- K(100) deposited on BaZrN2(001): r²SCAN+rVV10 (remark: this method failed a lab check: work of separation) interface separation energy 0.28 J/m²
- Fe3Al(111) deposited on TiSi2(001) [Fddd]: r²SCAN+rVV10 interface separation energy 3.90 J/m², minimum atom–atom distance between film and substrate 2.25 angstrom, contact potential difference 0.09 eV
- SrTiO3(110) deposited on CaF2(110): r²SCAN+rVV10 interface separation energy 0.94 J/m², minimum atom–atom distance between film and substrate 2.25 angstrom, interface dipole potential 1.68 eV
- CoSi2(111)/AgMg(110) interface: r²SCAN+rVV10 work of interfacial separation per unit area 2.39 J/m², W_adh (upper limit 2 × metal surface energy) 2.18 J/m², contact angle 0 deg, separation between the metal and substrate slabs 2.16 angstrom
- CoSi(001)/AgMg(110) interface: r²SCAN+rVV10 work of interfacial separation per unit area 2.36 J/m², W_adh (upper limit 2 × metal surface energy) 2.18 J/m², contact angle 0 deg, separation between the metal and substrate slabs 2.11 angstrom
- I-42d CuInTe2(110) on P-4m2 InGaSb2(112) [zincblende (110)], fit 2: r²SCAN+rVV10 interface separation work (W_sep) 1.03 J/m², d_min across the interface 2.54 angstrom, interface dipole energy 0.09 eV
- Fm-3m ScN(100) on F-43m ErAuSn(100): r²SCAN+rVV10 interface separation energy 0.90 J/m², minimum atom–atom distance between film and substrate 2.18 angstrom, interface dipole potential -0.60 eV
- TaN(10-10) [P-6m2] deposited on Fe(100): r²SCAN+rVV10 interface separation energy 2.75 J/m², minimum atom–atom distance between film and substrate 2.15 angstrom, contact potential difference 1.75 eV
- Fm-3m Th(100) on I4/mmm Sr4P2O(001): r²SCAN+rVV10 (remark: this method failed a lab check: work of separation) interface separation energy 0.87 J/m²
- ZrMo2(100) deposited on orthorhombic BaTiO3(010): r²SCAN+rVV10 (remark: this method failed a lab check: work of separation) interface separation energy 2.19 J/m²
- Pd3Te2(010) deposited on PdTe(10-10): r²SCAN+rVV10 interface separation energy 1.06 J/m², minimum atom–atom distance between film and substrate 2.60 angstrom, contact potential difference -0.25 eV
- KAuO2(001) deposited on CdCN2(11-20): r²SCAN+rVV10 interface separation energy 0.42 J/m², minimum atom–atom distance between film and substrate 2.46 angstrom, interface dipole potential -2.56 eV